r²SCAN run on YbPO4 (I41/amd) finished: dNN(P–O) = 1.54 angstrom, dNN(Yb–O) = 2.27 angstrom
r2SCAN+U run on MnGe2O6 (P42/mnm), at 300 K finished: frequency ω at which the normalized cumulative κL reaches 50% = 116 cm-1, frequency ω at which the normalized cumulative κL reaches 90% = 268 cm-1
r²SCAN run on BaGaSnH (P3m1) finished: dNN(Ga–H) = 1.72 angstrom, dNN(Ba–H) = 2.69 angstrom, dNN(Ga–Sn) = 2.72 angstrom
r2SCAN+rVV10 run on Zn3In2F8 (C2/m), at 300 K finished: cubic-to-harmonic force ratio in percent at classical thermal displacements = 27, percent 4-phonon contribution to τ⁻¹ of heat-carrying phonons = 12, percent of lattice heat conduction due to interband phonon tunneling = 19